Relaxed structures from a DFT study of gaseous YCl3(NMe3); name: trichloro(trimethylamine)yttrium

They can include metastable forms and fragments. An ion may have rearranged or come apart. Learned potentials proposed many of the starting structures.

The neutral form of YCl3(NMe3) (3 C, 3 Cl, 9 H, 1 N and 1 Y atoms, singlet), relaxed in ωB97X-D3(BJ):
17
pbc="F F F"
Y -1.349 0.474 1.603
Cl -1.457 -1.782 2.595
Cl 0.063 2.179 2.692
Cl -3.233 1.229 0.203
C 1.399 -0.544 0.425
N 0.143 -0.051 -0.174
C -0.481 -1.091 -1.013
C 0.382 1.179 -0.954
H 1.825 0.235 1.073
H 1.189 -1.438 1.029
H 2.131 -0.802 -0.361
H -1.431 -0.713 -1.419
H -0.684 -1.982 -0.402
H 0.184 -1.37 -1.85
H 0.811 1.95 -0.299
H 1.08 0.983 -1.787
H -0.572 1.544 -1.361

The cation of YCl3(NMe3) (3 C, 3 Cl, 9 H, 1 N and 1 Y atoms, charge +1, doublet), relaxed in ωB97X-D3(BJ):
17
pbc="F F F"
Y -2.11 0.742 2.465
Cl -1.342 -1.552 2.531
Cl -0.092 2.08 2.484
Cl -3.031 1.028 0.244
C 1.477 -0.61 0.382
N 0.489 -0.171 -0.575
C -0.455 -1.116 -1.123
C 0.488 1.198 -1.035
H 1.405 0.029 1.278
H 1.315 -1.661 0.645
H 2.48 -0.465 -0.059
H -1.156 -0.611 -1.796
H -0.995 -1.596 -0.289
H 0.109 -1.9 -1.66
H 1.227 1.788 -0.48
H 0.715 1.203 -2.116
H -0.523 1.615 -0.896

The anion of YCl3(NMe3) (3 C, 3 Cl, 9 H, 1 N and 1 Y atoms, charge -1, doublet), relaxed in ωB97X-D3(BJ):
17
pbc="F F F"
Y -2.392 -0.702 -0.256
Cl -1.293 -2.903 -0.858
Cl -2.378 1.141 -1.991
Cl -2.461 -0.038 2.187
C 0.203 1.459 0.414
N 0.162 0.048 0.016
C 0.853 -0.134 -1.264
C 0.787 -0.784 1.048
H 1.25 1.805 0.539
H -0.337 1.586 1.363
H -0.29 2.068 -0.356
H 1.919 0.162 -1.184
H 0.791 -1.189 -1.564
H 0.363 0.48 -2.033
H 0.729 -1.839 0.748
H 1.85 -0.502 1.195
H 0.245 -0.657 1.996

The neutral form of YCl2(NMe3) (3 C, 2 Cl, 9 H, 1 N and 1 Y atoms, doublet), relaxed in ωB97X-D3(BJ):
16
pbc="F F F"
Y 0.246 -1.779 1.477
Cl 2.711 -1.888 1.306
Cl -1.514 -3.18 0.45
C 0.343 -0.304 -1.284
N -0.056 0.141 0.064
C -1.472 0.547 0.084
C 0.811 1.238 0.531
H -0.293 -1.146 -1.594
H 0.236 0.517 -2.016
H 1.391 -0.635 -1.265
H -1.641 1.416 -0.579
H -1.762 0.821 1.11
H -2.099 -0.292 -0.249
H 1.859 0.906 0.524
H 0.705 2.126 -0.118
H 0.534 1.514 1.559

The cation of YCl2(NMe3) (3 C, 2 Cl, 9 H, 1 N and 1 Y atoms, charge +1, singlet), relaxed in ωB97X-D3(BJ):
16
pbc="F F F"
Y 0.231 -1.68 1.461
Cl 2.583 -2.069 1.316
Cl -1.29 -3.257 0.515
C 0.339 -0.294 -1.299
N -0.063 0.149 0.059
C -1.487 0.557 0.08
C 0.813 1.243 0.538
H -0.308 -1.123 -1.622
H 0.245 0.535 -2.02
H 1.386 -0.632 -1.282
H -1.655 1.429 -0.573
H -1.783 0.84 1.104
H -2.117 -0.275 -0.266
H 1.862 0.913 0.522
H 0.71 2.137 -0.099
H 0.533 1.527 1.566

The anion of YCl2(NMe3) (3 C, 2 Cl, 9 H, 1 N and 1 Y atoms, charge -1, singlet), relaxed in ωB97X-D3(BJ):
16
pbc="F F F"
Y 0.287 -1.995 1.606
Cl 2.752 -1.504 1.255
Cl -1.756 -2.865 0.378
C 0.357 -0.336 -1.286
N -0.038 0.092 0.058
C -1.444 0.51 0.081
C 0.807 1.195 0.526
H -0.274 -1.182 -1.596
H 0.249 0.489 -2.02
H 1.406 -0.667 -1.265
H -1.592 1.424 -0.53
H -1.742 0.719 1.121
H -2.079 -0.301 -0.298
H 1.863 0.897 0.483
H 0.645 2.103 -0.089
H 0.559 1.42 1.576
